Q: What does r2SCAN on HSE06 geometries give for Os on Ga's site in wurtzite GaN in P63mc (charge 0, spin 1/2, about Cs symmetry, nucleus: Ga with 4 N at 1.95 to 1.96 Å, 3.21 Å from the atom with the most spin) (remark: the isotropic part lacks core polarization; in a test radical the isotropic part was over 25% off the all-electron value)?
A: The ⁶⁹Ga isotropic hyperfine coupling is 79.1 MHz and the ⁶⁹Ga anisotropic hyperfine parameter b (A∥ = a + 2b) is 2.46 MHz.

Q: What does PBEsol on HSE06 geometries give for a V_Ga-In_Ga pair in β-gallium(III) oxide in C2/m, No. 12 (charge -2, spin 1/2, on the Ga site with 4 O at a mean 1.84 Å and the Ga site with 6 O at a mean 2.00 Å, about Cs symmetry, nucleus: Ga with 6 O at 1.93 to 2.06 Å, part of the defect, 3.59 Å from the atom with the most spin) (remark: the isotropic part lacks core polarization)?
A: The ⁶⁹Ga isotropic hyperfine coupling is -8.04 MHz and the ⁶⁹Ga anisotropic hyperfine parameter b (A∥ = a + 2b) is 0.42 MHz.

Q: What does DFT-HSE06 give for the point defect Pt_Ga in zinc blende gallium(III) arsenide in F4̄3m, No. 216 (charge 0, spin 3/2, about Td symmetry, nucleus: Ga with 4 As at 2.45 to 2.46 Å, 6.92 Å from the atom with the most spin, mean of 12 alike) (remark: the ground state is unsure; the isotropic part lacks core polarization)?
A: The ⁶⁹Ga isotropic hyperfine coupling is 1.27 MHz and the ⁶⁹Ga anisotropic hyperfine parameter b (A∥ = a + 2b) is 0.18 MHz.

Task: estimate the DD-PBE0 on HSE06 geometries result for the point defect P_Ga in 3C-gallium(III) phosphide (charge -1, spin 1/2, about C3v symmetry, nucleus: Ga with 4 P at 2.35 to 2.37 Å, 3.99 Å from the atom with the most spin, mean of 6 alike) (remark: the isotropic part lacks core polarization).
Answer: ⁶⁹Ga isotropic hyperfine coupling -11.0 MHz and ⁶⁹Ga anisotropic hyperfine parameter b (A∥ = a + 2b) 1.07 MHz